Computed values

Within DFT-r2SCAN, LaSr$_3$H$_9$ (space group Pmma) is found to have an E$_f$ of -0.6 eV atom⁻¹.